Computed values

When the (11-20) hexagonal Cu3Sn surface (#194) (8.2 Å film) is calculated with HSE (remark: doubtful: it includes the strain energy of another functional's geometry), the surface energy γ is 1.18 J m⁻².
When the (11-20) surface of Ti4SiC2S (P-6m2) (7.7 Å film) is calculated with r2SCAN+D3(BJ)-ATM, the surface energy γ is 2.61 J m⁻².
We ran HSE on the (110) monoclinic GaNi8Pt2 surface (#12) (10.4 Å film) (remark: doubtful: it includes the strain energy of another functional's geometry) and found that its surface energy γ is 1.61 J m⁻².
We ran r²SCAN on the (010) rhombohedral AsCsPb surface (#160) (10.9 Å film) and found that its surface energy γ is 0.32 J m⁻².
When the (100) tetragonal Cu2NiSi surface (#119) (3.6 Å film) is calculated with HSE (remark: doubtful: it includes the strain energy of another functional's geometry), the surface energy γ is 1.28 J m⁻².
When the (010) monoclinic CoSi2Zr2 surface (#12) (7.7 Å film) is calculated with r2SCAN+rVV10, the surface energy γ is 2.78 J m⁻².
When the (010) orthorhombic BaMg5Pt2 surface (#71) (12.2 Å film) is calculated with HSE (remark: doubtful: it includes the strain energy of another functional's geometry), the surface energy γ is 0.72 J m⁻².
When the (001) surface of Y3Cu4Si2 (C2/m) (7.7 Å film) is calculated with r²SCAN, the surface energy γ is 1.23 J m⁻².
When the (100) tetragonal Ag2AuS4V surface (#121) (5.5 Å film) is calculated with HSE (remark: doubtful: it includes the strain energy of another functional's geometry), the surface energy γ is 0.13 J m⁻².
When the (110) orthorhombic NbReS2Te2 surface (#44) (15.3 Å film) is calculated with GGA-PBEsol, the surface energy γ is 0.57 J m⁻².
We ran GGA-PBEsol on the (010) orthorhombic InNa5O4 surface (#59) (3.8 Å film) and found that its surface energy γ is 0.77 J m⁻².
When the (0001) hexagonal Cu3Pt surface (#194) (6.3 Å film) is calculated with MACE-MPA-0 (machine-learned potential), the surface energy γ is 1.25 J m⁻².
When the (001) orthorhombic C2TcU surface (#62) (16.4 Å film) is calculated with r²SCAN, the surface energy γ is 2.71 J m⁻².
We ran DFT-LDA on the (001) triclinic Bi2HgSn2 surface (#2) (23.0 Å film) and found that its surface energy γ is 0.61 J m⁻².
We ran r2SCAN+SOC on the (110) surface of B2 VRu (Pm-3m) (10.5 Å film) and found that its surface energy γ is 2.44 J m⁻².
When the (010) orthorhombic As4In5P surface (#44) (10.7 Å film) is calculated with DFT-LDA (remark: doubtful: it includes the strain energy of another functional's geometry), the surface energy γ is 0.66 J m⁻².